Calculations on GePN3 (Cc, monoclinic) with r2SCAN meta-GGA yield an E_form of -0.3 eV atom⁻¹. With r2SCAN meta-GGA, we obtain for KNa2PO4 (I-42m, tetragonal) a theoretical minimum direct band gap of 5.28 eV. Calculations on Co2FeSi (Fm-3m, cubic) with phonons alone in PBEsol, with the spins held in order, at 300 K yield a phonon-limited electron mean free path at 300 K of 17.1 nm and a phonon-limited electrical resistivity at 300 K of 7.02 μΩ cm. With a learned potential, on a structure that the potential relaxed and DFT didn't, we obtain for Sc3TeS3 (P63/m, hexagonal) a mean atomic volume of the structure optimised with a machine-learned potential and not with DFT of 25.50 Å³/atom, a MLIP formation energy (MLIP-relaxed structure, no DFT relaxation) of -1.848 eV atom⁻¹ and an energy relative to competing phases from a machine-learning potential, on a geometry optimized with the potential but not with DFT of 158 meV per atom. With r2SCAN meta-GGA, we obtain for NaSb3F10 (P63, hexagonal) a ρ of 4.29 g cm⁻³, an energy relative to the most stable decomposition products of -9 meV per atom and an E_coh per atom of 3.84 eV atom⁻¹. Experiment gives it a density of 4.23 g/cm³ (measured density). With r2SCAN meta-GGA, we obtain for BaZnPF (P4/nmm, tetragonal) a static ε_r of 16. Calculations on B1 BaTe with evGW0 from r2SCAN yield a smallest direct gap from eigenvalue self-consistent GW0 of 3.62 eV. With HSE06 hybrid DFT, we obtain for Sr3PN (Pm-3m, cubic) a theoretical minimum direct band gap of 1.30 eV. With r2SCAN+rVV10, we obtain for LiLaTe2 (R-3m) a theoretical bandgap of 1.4 eV. With r2SCAN+rVV10, we obtain for NaHgI (Cmcm, orthorhombic) a transparency bandwidth above the lowest plasmon energy of 0.73 eV, a spectral bandwidth of optical hyperbolicity of 0.72 eV, a C*_ab of 8, a CIE 1976 lightness (L*) of 68, an a* (redness/greenness) of -7 and a b* value of -4. Calculations on BeSb2 (P-3m1) with r2SCAN+rVV10 yield a total magnetic moment per atom of 0.0 Bohr magnetons per atom. Calculations on Sr2Ca6P (Fm-3m, cubic) with r2SCAN meta-GGA yield a ρ of 1.97 g cm⁻³, an E_coh per atom of 2.47 eV atom⁻¹ and a density of states at the Fermi energy of 0.69 per eV per atom. With r2SCAN meta-GGA, we obtain for Sr2Mg3Al (R-3m, rhombohedral) a total magnetic moment per atom of 0.0 Bohr magnetons per atom. Calculations on AcPt2 (Fd-3m, cubic) with r2SCAN, for the best-conducting or the mean polarisation yield a lowest plasmon resonance energy (max-conductivity or avg. polarization) of 13.02 eV. Calculations on Ca3Al2Si4 (P-62m, hexagonal) with r2SCAN meta-GGA yield a spectral bandwidth of optical hyperbolicity of 0.00 eV, a C*_ab of 17, a CIE 1976 lightness (L*) of 61, an a* (redness/greenness) of 10, a b* value of -14 and a lowest plasma energy E_p over electric-field directions of 3.08 eV. With r2SCAN meta-GGA, we obtain for NbRuP (Pnma, orthorhombic) a ρ of 8.84 g cm⁻³, an E_coh per atom of 6.30 eV atom⁻¹ and a density of states at the Fermi energy of 0.224 per eV per atom.